DFT results

r2SCAN run on HfO2 in P2_1/c, No. 14, baddeleyite type, a < b < c, β = 100°, shear plane (110), shear direction [001], all other σij = 0 finished: distance between the Hf-O neighbours that the load stretches most (at 0% shear strain) = 2.239 Å, distance between the Hf-O neighbours that the load stretches most (at 1.4% shear strain) = 2.255 Å, distance between the Hf-O neighbours that the load stretches most (at 3.5% shear strain) = 2.277 Å, distance between the Hf-O neighbours that the load stretches most (at 7% shear strain) = 2.319 Å, distance between the Hf-O neighbours that the load stretches most (at 10.5% shear strain) = 2.370 Å, distance between the Hf-O neighbours that the load stretches most (at 12.2% shear strain) = 2.413 Å